Computed values

At the r2SCAN+rVV10 level, Pb2H6Zn (P21/c) shows an average Pb-site bond length (3 nearest neighbors) of 2.042 Å.